Calculations on CuCoMnO$_{4}$ (P4$_{1}$22, no. 91) with r2SCAN+U yield a Cu local moment of -0.14 Bohr magnetons, a Co local moment of 0.05 Bohr magnetons and a Mn local moment of 2.85 Bohr magnetons. Calculations on Eu$_{2}$P$_{3}$O$_{10}$ (Cm, no. 8) with r2SCAN yield a Eu local moment of 6.37 Bohr magnetons. Calculations on Y$_{4}$CuIn (C2/c, no. 15) with r2SCAN yield an In local moment of -0.05 Bohr magnetons. Calculations on MnSbPoO$_{6}$ (Cc, no. 9) with r2SCAN+U yield a Mn local moment of 3.34 Bohr magnetons. With r2SCAN, we obtain for Ba$_{2}$SrRuO$_{6}$ (I4/m, no. 87) a Ru local moment of 1.07 Bohr magnetons. With r2SCAN, we obtain for HfTiInAl (P4mm) a Ti local moment of 0.28 Bohr magnetons. With r2SCAN+U+rVV10, we obtain for Cs3Rb3MnCl8 (R-3m) a Mn local moment of 4.55 Bohr magnetons. Calculations on Rb$_{2}$V$_{3}$MoF$_{12}$ (R$\bar{3}$m, no. 166) with r2SCAN+U yield a V local moment of 2.02 Bohr magnetons and a Mo local moment of 1.75 Bohr magnetons. Calculations on KEu(NH2)3 (P21/c) with r2SCAN yield a Eu local moment of 6.68 Bohr magnetons. With r2SCAN, we obtain for Fe$_{8}$Ga (I4/mmm, no. 139) a Ga local moment of -0.13 Bohr magnetons. With r2SCAN+rVV10, we obtain for Cs2RbNpCl6 (P21/c) a Np local moment of 3.68 Bohr magnetons. With r2SCAN+rVV10, we obtain for Na$_{3}$ReBr$_{8}$ (C222, no. 21) a Re local moment of 1.74 Bohr magnetons. Calculations on ZrVO$_{4}$ (I4$_{1}$/a, no. 88) with r2SCAN+U yield a V local moment of 0.76 Bohr magnetons. Calculations on NiNpF$_{6}$ (Fm$\bar{3}$m, no. 225) with r2SCAN+U yield a Ni local moment of 1.75 Bohr magnetons and a Np local moment of 2.61 Bohr magnetons. With r2SCAN, we obtain for NiIr$_{3}$ (R$\bar{3}$m, no. 166) a Ni local moment of 0.67 Bohr magnetons. With r2SCAN, we obtain for Sr$_{2}$NiPt$_{4}$Sb$_{3}$ (P$\bar{4}$m2, no. 115) a Ni local moment of 0.93 Bohr magnetons.